When a shorted capacitor of wurtzite AlN (0001) between Al(111) electrodes (8 cation planes thick, fcc Al strained to fit the film, abrupt single-domain model, polarized from bottom to top, with one N vacancy in the layer of cation plane 3 from the bottom, one per 58 Å², neutral cell) is calculated with PBEsol with a finer k-mesh on r²SCAN+rVV10 geometries (remark: not checked against measurements; an electrode reconstructed), the uncorrected vacancy formation energy referenced to N2 at 0 K is 5.11 eV.